Fe5Co3 (R-3m, no. 166) by r2SCAN meta-GGA => magnetisation 2.44 T, spin polarisation at Fermi level 12 %
KCuF6 (R-3m, no. 166) by r2SCAN shifted to the HSE06 gap => refractive index at long wavelengths 1.97, electronic permittivity 3.88, refractive index at 589 nm 2.20, birefringence at long wavelengths 0.075, birefringence at 589 nm 0.104, onset of direct absorption at 1 per μm 2.77 eV
Pd2GeSb (P21/c, no. 14) by r2SCAN meta-GGA => electrons per atom (filled shells, Pd 4d) 9.3, band centre from the Fermi level (filled shells, Pd 4d) -3.78 eV, electrons per atom (filled shells, Ge 4s) 1.5, band centre from the Fermi level (filled shells, Ge 4s) -8.82 eV, electrons per atom (filled shells, Ge 4p) 2.6, band centre from the Fermi level (filled shells, Ge 4p) -3.75 eV
Ta2BeP (P21/m) by r2SCAN meta-GGA => unscreened plasma energy of free electrons 5.03 eV, least unscreened plasma energy over polarisations 4.12 eV, lowest plasmon 22.17 eV, sunlight absorbed by an opaque piece 41 %, daylight through a 10 nm film 22 %, width of hyperbolic range 0.00 eV
Sc3InO2 (Pmmn, no. 59) by r2SCAN meta-GGA => shear modulus 30.9 GPa, Young's modulus 82.1 GPa, Poisson ratio 0.33, density 4.34 g/cm³, hydrostatic bulk modulus 76.0 GPa, universal anisotropy index 2.4
La2Ni3Ga2 (Cmcm) by r2SCAN meta-GGA => resistivity times mean free path along worst axis 24.2 ×10⁻¹⁶ Ω m²
K2Li14Zr3O14 (Immm, no. 71) by r2SCAN shifted to the HSE06 gap => onset of direct absorption at 1 per μm 6.28 eV, calculated onset above band gap 0.15 eV, onset of direct absorption at 10 per μm 6.70 eV, direct absorption at 589 nm 0.00 per μm, efficiency of an ideal solar cell 0.5 μm thick by direct absorption 0.0 %
K2VBr4Cl2 (C2/m, no. 12) by HSE06 hybrid DFT => calculated least direct gap 1.80 eV
C4H14Cl4N2Pd (P21/c, no. 14) by r2SCAN+rVV10 => nearest neighbours (N–H) 1.03 Å, nearest neighbours (H–C) 1.09 Å, nearest neighbours (H–Cl) 2.19 Å, nearest neighbours (Pd–Cl) 2.33 Å
Bi12O16F5 (P-1, no. 2) by r2SCAN meta-GGA => elastic constant (C45) -2.3 GPa, elastic constant (C46) 1.4 GPa, elastic constant (C56) 12.0 GPa
NiPt (P4/nmm, no. 129) by r2SCAN meta-GGA => states at Fermi level with spin-orbit coupling 0.80 per eV per atom, cohesive energy with spin-orbit coupling 4.91 eV/atom
Ca5CuAg2 (Pbam, no. 55) by r2SCAN meta-GGA => states at the Fermi level per eV per atom of its element (Ca 3d) 0.49, states at the Fermi level per eV per atom of its element (Cu 3d) 0.028, states at the Fermi level per eV per atom of its element (Ag 4d) 0.021
Ti8V2Co (C2/m, no. 12) by r2SCAN meta-GGA => nearest neighbours (Ti–Co) 2.50 Å, nearest neighbours (Ti–V) 2.62 Å
Sc2AgAu2Zn3 (P-4m2) by r2SCAN meta-GGA => resistivity times mean free path along worst axis 13.5 ×10⁻¹⁶ Ω m²
RbHg2RuBr8 (P-1) by r2SCAN+rVV10 shifted to the HSE06 gap => calculated onset above band gap 0.18 eV, onset of direct absorption at 10 per μm 3.24 eV, direct absorption at 589 nm 1.3 per μm, efficiency of an ideal solar cell 0.5 μm thick by direct absorption 12.0 %
LaMn9Si4 (I4/mcm) by r2SCAN meta-GGA => states at the Fermi level per eV per atom of its element (La 5d) 0.58, states at the Fermi level per eV per atom of its element (La 4f) 0.084, states at the Fermi level per eV per atom of its element (Mn 3d) 0.73, states at the Fermi level per eV per atom of its element (Si 3p) 0.21
Bi2MoO6 (P42/mnm, no. 136) by r2SCAN meta-GGA => hole mass (in the ab plane) 1.4 m_e, hole mass (along c) 0.17 m_e
Y6CTe3Se2 (C2/m, no. 12) by r2SCAN+rVV10 => nearest neighbours (Y–C) 2.53 Å, nearest neighbours (Y–Se) 2.86 Å, nearest neighbours (Y–Te) 3.05 Å
KSr2TaO5 (Immm, no. 71) by r2SCAN meta-GGA => mean electron mass 2.20 m_e
Pt2AgSi4 (R-3m, no. 166) by r2SCAN meta-GGA => calculated band gap with spin-orbit coupling 0.00 eV
Zr2Pd2P3 (C2/m, no. 12) by r2SCAN meta-GGA => reflectance (450 nm) 45 %, reflectance (550 nm) 49 %, reflectance (633 nm) 50 %, reflectance (650 nm) 51 %
Sr3Ga10GeO20 (C2/m, no. 12) by r2SCAN meta-GGA => electrons per atom (filled shells, Ga 4s) 0.5, band centre from the valence band top (filled shells, Ga 4s) -5.45 eV, electrons per atom (filled shells, Ga 4p) 0.8, band centre from the valence band top (filled shells, Ga 4p) -3.18 eV, electrons per atom (filled shells, Ge 4s) 0.6, band centre from the valence band top (filled shells, Ge 4s) -7.16 eV
Hf2Rh (I4/mmm, no. 139) by r2SCAN meta-GGA => electrons per atom (filled shells, Hf 5d) 3.0, band centre from the Fermi level (filled shells, Hf 5d) -1.98 eV, electrons per atom (filled shells, Rh 4d) 8.3, band centre from the Fermi level (filled shells, Rh 4d) -3.17 eV
NiRu2Ir2 (C2/c, no. 15) by r2SCAN meta-GGA => volume 13.3 Å³/atom